DFT results

[PBEsol ΔSCF on r2SCAN+rVV10 geometries] OH-terminated m-HfO2(-111) (terminal OH: 2.3 nm⁻², bridging OH: 2.3 nm⁻²), surface Hf atom (bonded to 6 O, and to N of the adsorbate; 1.6 Å below the adsorbate-free surface's top heavy atom) beside the adsorbed product of the step (O)2Hf(NMe2)2* + H2O → (O)2Hf(NMe2)(OH)* + HNMe2 (earlier: Hf(NMe2)4 binds at O-H and loses NMe2 as HNMe2, then the grafted group loses NMe2 as HNMe2 to another O-H), adsorbed at a surface density of 0.76 × 10¹⁴ per cm² (remark: its lab check passed, but had no case like this; its calibration, in a metal, may not carry over; the product may have lower forms; less sure for a transition metal in a compound): EB(Hf 4f7/2) (adsorbate-free surface E_vac = 0, calibrated to one experimental line) = 21.05 eV